Calculated properties

1. LiMn3O6 (Cm, No. 8): r2SCAN atomic volume 9.5 Å³/atom
2. Nb3SiC (Cmcm, No. 63): r2SCAN particle elongation (Gibbs–Wulff construction) 1.27, equilibrium morphology flatness 1.01, percentage area of the main crystallographic form in the equilibrium habit 58 %, mean surface energy of the equilibrium morphology 2.274 J m-2, formation energy of a 5 nm nanoparticle -0.434 eV atom⁻¹, ECS sphericity 0.89
3. double perovskite barium magnesium tungstate (Fm-3m, No. 225): PBEsol calculated smallest valence-to-conduction band separation at the same k-point 2.97 eV
4. Sm2RuIr3 (P63/mmc, No. 194): r2SCAN atomic volume 18.2 Å³/atom
5. Mn12Ge5 (C2/m): r2SCAN bulk modulus 68 GPa
6. CoNi3Ge4 (Pm): r2SCAN crystal density 8.29 g/cm3, E_hull (compound itself excluded from the hull) 0 meV atom⁻¹, cohesive energy per atom 4.50 eV atom⁻¹, density of states at the Fermi energy 0.30 per eV per atom
7. TbRh3B2 (P6/mmm, No. 191): r2SCAN crystal density 10.35 g/cm3, E_hull (compound itself excluded from the hull) -1 meV atom⁻¹, density of states at the Fermi energy 0.36 per eV per atom
8. Rb3Pt4Tl4 (I-43m): r2SCAN+rVV10 calculated band-gap energy 0.00 eV
9. Sr14Sn3As12 (R3, No. 146): r2SCAN atomic volume 29.8 Å³/atom
10. Y6MgFe2 (Immm, No. 71): r2SCAN magnetic moment per atom 0.23 μB per atom
11. Ni7AsP2 (Cc): r2SCAN enthalpy of formation -0.28 eV atom⁻¹
12. Ru2O5 (C2/c, No. 15), (20-1) face: r2SCAN surface energy per unit area 1.09 J m-2
13. Ba12Sr4ZrTi15O48 (R3m, No. 160): r2SCANh atomic volume 12.8 Å³/atom
14. Sr3AgZr4(AsO4)8 (P1): r2SCANh enthalpy of formation -2.21 eV atom⁻¹
15. ZrNb2C3 (Immm): PBEsol bulk modulus 292 GPa
16. BiAuS2 (P21/m, No. 11): r2SCAN+rVV10 atomic volume 28.2 Å³/atom